Relaxed structures from a DFT study of a free-standing (201) film of 8 cation layers cut from antipolar orthorhombic (Pbca) HfO2; indexed on a 10.0 × 5.2 × 5.0 Å cell, with 3 H2O taken up on each face per 74 Å² cell

They can include metastable forms, forms that only their symmetry keeps from distorting, and reference structures, such as a clean host or a free molecule. Many lattices were held, and may come from another functional. Learned potentials proposed many of the starting structures, and made any amorphous part.

A film (12 H, 32 Hf and 70 O atoms), relaxed in r2SCAN+rVV10:
114
Lattice="5.2154 0 0 0 14.1844 0 0 0 31.9" pbc="T T F"
H 2.637 7.372 7.004
H 1.991 0.793 7.206
O 2.346 0.074 7.734
H 2.268 5.05 7.756
O 2.471 6.949 7.845
H 2.942 12.553 8.043
O 2.28 4.127 8.06
O 3.276 12.278 8.917
H 5.121 11.955 9.008
H 4.986 6.305 9.088
O 3.781 9.199 9.535
O 3.831 2.041 9.594
O 0.661 11.833 9.61
Hf 2.792 0.286 9.672
Hf 2.611 7.438 9.763
O 1.221 8.929 9.809
O 1.358 1.766 9.92
Hf 2.459 3.512 9.884
O 4.525 6.425 9.926
Hf 2.413 10.649 9.926
O 1.853 5.638 10.385
O 4.545 14.148 10.797
Hf 5.055 1.97 11.325
O 4.01 3.923 11.281
Hf 4.997 9.129 11.319
O 3.843 11.012 11.359
O 1.956 13.607 11.354
Hf 0.216 5.46 11.628
Hf 0.193 12.533 11.617
O 1.251 3.58 11.682
O 3.28 8.03 11.733
O 1.35 10.63 11.72
O 0.694 7.485 12.183
O 3.265 1.824 12.535
O 0.646 1.219 13.101
O 3.844 5.685 13.108
Hf 2.809 3.788 13.197
O 3.976 12.783 13.159
Hf 2.428 0.139 13.334
Hf 2.806 10.921 13.28
O 1.353 5.383 13.439
Hf 2.421 7.264 13.397
O 4.567 9.813 13.439
O 1.259 12.451 13.475
O 1.961 9.255 14.076
O 4.568 3.605 14.317
O 3.851 0.398 14.917
O 1.958 3.032 14.876
O 3.961 7.478 14.89
Hf 5.017 5.605 14.976
Hf 5.039 12.738 15.026
Hf 0.183 1.909 15.094
Hf 0.162 9.055 15.135
O 1.368 0.065 15.226
O 1.226 7.167 15.231
O 3.265 11.606 15.25
O 0.641 11.046 15.821
O 3.248 5.39 16.08
O 3.976 2.187 16.675
O 0.658 4.83 16.651
O 3.834 9.269 16.671
Hf 2.79 0.343 16.808
Hf 2.77 7.381 16.766
Hf 2.431 3.698 16.876
Hf 2.409 10.831 16.925
O 1.243 1.854 16.984
O 1.354 8.958 17.011
O 4.566 13.404 17.026
O 1.96 12.831 17.584
O 4.569 7.181 17.825
O 3.867 3.985 18.427
O 1.96 6.622 18.463
Hf 5.029 9.171 18.504
O 3.961 11.053 18.461
Hf 5.036 2.112 18.567
Hf 0.198 5.515 18.621
O 1.369 3.653 18.742
Hf 0.202 12.648 18.704
O 3.253 1.032 18.8
O 1.237 10.751 18.794
O 0.657 0.428 19.367
O 3.302 8.951 19.717
O 3.959 5.806 20.182
O 0.672 8.405 20.168
O 3.86 12.856 20.219
Hf 2.801 3.902 20.285
Hf 2.825 10.976 20.272
O 4.564 2.828 20.548
O 1.236 5.424 20.542
Hf 2.448 0.281 20.577
Hf 2.39 7.307 20.582
O 1.404 12.513 20.62
O 1.938 2.288 21.106
O 4.461 10.797 21.517
O 3.966 0.484 21.982
Hf 5.022 5.787 21.975
O 1.918 10.011 21.973
Hf 5.068 12.923 22.017
O 3.83 7.508 22.092
Hf 0.005 8.998 22.138
Hf 0.185 1.964 22.23
O 1.225 0.21 22.307
O 3.268 4.604 22.291
O 1.175 7.236 22.366
H 2.378 10.133 22.812
H 2.514 4.481 22.893
O 0.668 4.157 22.984
O 4.891 12.307 23.842
H 0.335 3.882 23.858
O 5.088 9.485 24.057
H 4.882 11.384 24.146
O 4.957 2.176 24.168
H 4.601 1.457 24.695
H 0.046 9.062 24.896

A film (12 H, 32 Hf and 70 O atoms), relaxed in r2SCAN+rVV10:
114
Lattice="5.2154 0 0 0 14.1844 0 0 0 31.9" pbc="T T F"
H 2.661 7.368 6.998
H 1.998 0.789 7.199
O 2.353 0.07 7.726
H 2.28 5.048 7.749
O 2.483 6.946 7.837
H 2.949 12.549 8.036
O 2.289 4.126 8.053
O 3.283 12.275 8.91
H 5.128 11.95 9.002
H 4.991 6.299 9.08
O 3.789 9.196 9.528
O 3.839 2.038 9.587
O 0.667 11.828 9.604
Hf 2.799 0.283 9.664
Hf 2.619 7.435 9.756
O 1.229 8.926 9.802
O 1.365 1.763 9.912
Hf 2.467 3.509 9.877
O 4.533 6.422 9.92
Hf 2.421 10.645 9.92
O 1.861 5.635 10.378
O 4.552 14.145 10.79
Hf 5.062 1.967 11.317
O 4.018 3.92 11.273
Hf 5.005 9.126 11.312
O 1.964 13.603 11.346
O 3.851 11.008 11.353
Hf 0.224 5.457 11.622
Hf 0.201 12.529 11.61
O 1.258 3.577 11.675
O 3.288 8.026 11.726
O 1.358 10.626 11.713
O 0.703 7.482 12.176
O 3.273 1.821 12.529
O 0.654 1.216 13.092
O 3.852 5.682 13.101
Hf 2.817 3.786 13.189
O 3.985 12.778 13.152
Hf 2.437 0.135 13.326
Hf 2.814 10.916 13.274
O 1.361 5.381 13.432
Hf 2.429 7.262 13.391
O 4.575 9.809 13.433
O 1.268 12.447 13.467
O 1.969 9.251 14.069
O 4.575 3.603 14.31
O 3.858 0.393 14.909
O 1.964 3.035 14.868
O 3.971 7.475 14.884
Hf 5.026 5.602 14.97
Hf 5.048 12.733 15.019
Hf 0.19 1.905 15.081
Hf 0.17 9.053 15.131
O 1.376 0.062 15.216
O 1.235 7.164 15.226
O 3.273 11.601 15.245
O 0.649 11.042 15.814
O 3.257 5.387 16.074
O 0.664 4.831 16.65
O 3.98 2.186 16.662
O 3.844 9.265 16.666
Hf 2.797 0.335 16.8
Hf 2.78 7.381 16.76
Hf 2.438 3.697 16.868
Hf 2.418 10.829 16.922
O 1.251 1.851 16.97
O 1.363 8.956 17.008
O 4.576 13.403 17.018
O 1.967 12.827 17.574
O 4.575 7.177 17.83
O 3.875 3.983 18.424
Hf 5.041 2.099 18.543
O 1.973 6.619 18.454
Hf 5.039 9.174 18.502
O 3.97 11.053 18.452
Hf 0.212 5.517 18.62
O 1.375 3.65 18.737
Hf 0.207 12.65 18.702
O 3.259 1.021 18.787
O 1.245 10.756 18.796
O 0.664 0.426 19.355
O 3.31 8.957 19.704
O 3.967 5.788 20.207
O 0.678 8.401 20.164
O 3.874 12.852 20.208
Hf 2.807 3.904 20.272
Hf 2.839 10.983 20.271
O 4.567 2.787 20.517
O 1.271 5.437 20.533
Hf 2.45 0.29 20.579
Hf 2.404 7.322 20.579
O 1.42 12.528 20.632
O 1.956 2.292 21.087
O 4.472 10.793 21.513
O 3.958 0.456 21.972
Hf 5.051 5.778 21.976
O 1.931 10.004 21.963
Hf 5.083 12.927 22.021
O 3.842 7.506 22.086
Hf 0.016 8.994 22.145
Hf 0.144 2.009 22.202
O 1.208 0.258 22.331
O 3.325 4.536 22.352
O 1.195 7.236 22.364
H 2.388 10.126 22.803
O 0.695 4.087 22.875
H 1.66 4.262 22.89
H 3.533 3.795 23
O 4.151 2.469 23.772
O 4.938 12.291 23.837
H 3.517 1.77 23.967
O 5.103 9.476 24.06
H 4.921 11.372 24.148
H 0.047 9.05 24.902

A film (12 H, 32 Hf and 70 O atoms), relaxed in r2SCAN+rVV10:
114
Lattice="5.2154 0 0 0 14.1844 0 0 0 31.6" pbc="T T F"
H 2.608 7.37 6.982
H 1.994 0.788 7.196
O 2.353 0.07 7.722
H 2.27 5.051 7.744
O 2.466 6.947 7.828
O 2.282 4.129 8.049
H 2.948 12.549 8.033
O 3.283 12.275 8.907
H 5.128 11.948 8.994
H 5.005 6.311 9.075
O 3.791 9.196 9.522
O 3.84 2.04 9.578
O 0.668 11.827 9.595
Hf 2.8 0.285 9.658
Hf 2.622 7.436 9.745
O 1.23 8.924 9.796
O 1.366 1.765 9.906
Hf 2.467 3.512 9.872
O 4.535 6.421 9.909
Hf 2.421 10.644 9.914
O 1.864 5.639 10.375
O 4.553 14.146 10.781
Hf 5.062 1.97 11.308
O 4.019 3.922 11.266
Hf 5.005 9.125 11.307
O 3.851 11.007 11.347
O 1.963 13.604 11.337
Hf 0.224 5.46 11.615
Hf 0.2 12.53 11.601
O 1.258 3.579 11.669
O 3.287 8.027 11.72
O 1.358 10.627 11.706
O 0.701 7.483 12.173
O 3.272 1.823 12.52
O 0.655 1.219 13.083
O 3.852 5.683 13.094
O 3.984 12.779 13.143
Hf 2.817 3.788 13.183
Hf 2.437 0.136 13.315
Hf 2.814 10.916 13.268
O 1.36 5.382 13.426
Hf 2.429 7.263 13.385
O 4.576 9.81 13.427
O 1.267 12.448 13.458
O 1.969 9.251 14.064
O 4.575 3.604 14.301
O 3.859 0.395 14.897
O 1.963 3.036 14.862
O 3.97 7.474 14.879
Hf 5.026 5.603 14.964
Hf 5.048 12.732 15.009
Hf 0.189 1.907 15.071
Hf 0.17 9.052 15.127
O 1.375 0.064 15.205
O 1.235 7.164 15.221
O 3.274 11.604 15.237
O 0.651 11.044 15.808
O 3.255 5.386 16.066
O 0.66 4.829 16.646
O 3.977 2.188 16.652
O 3.845 9.265 16.657
Hf 2.795 0.337 16.783
Hf 2.78 7.381 16.755
Hf 2.433 3.701 16.862
Hf 2.422 10.827 16.917
O 1.248 1.851 16.963
O 1.364 8.956 17.002
O 4.575 13.407 17.006
O 1.966 12.832 17.561
O 4.574 7.176 17.824
O 3.87 3.982 18.42
O 1.973 6.613 18.446
O 3.972 11.055 18.445
Hf 5.035 2.103 18.53
Hf 5.045 9.172 18.503
Hf 0.21 5.521 18.619
O 1.369 3.647 18.736
Hf 0.207 12.645 18.681
O 3.252 1.022 18.775
O 1.25 10.761 18.784
O 0.655 0.427 19.35
O 3.311 8.963 19.697
O 0.689 8.413 20.147
O 3.965 5.783 20.206
O 3.866 12.858 20.188
Hf 2.802 3.907 20.268
Hf 2.84 10.971 20.271
O 4.559 2.78 20.508
O 1.268 5.44 20.533
Hf 2.442 0.289 20.554
Hf 2.397 7.331 20.577
O 1.418 12.531 20.617
O 1.955 2.285 21.087
O 4.486 10.819 21.505
O 3.954 0.446 21.953
Hf 5.043 5.787 21.978
O 1.94 10.014 21.977
Hf 5.069 12.922 21.977
O 3.838 7.506 22.078
Hf 0.141 2.008 22.186
Hf 0.017 8.998 22.197
O 1.196 0.239 22.333
O 3.32 4.529 22.348
O 1.189 7.244 22.359
H 2.444 10.059 22.8
O 0.684 4.074 22.864
H 1.648 4.252 22.889
H 3.531 3.798 22.998
O 4.153 2.434 23.774
H 3.489 1.749 23.907
O 4.849 12.322 23.858
O 5 9.542 24.038
H 4.951 10.477 24.297
H 4.993 12.891 24.618
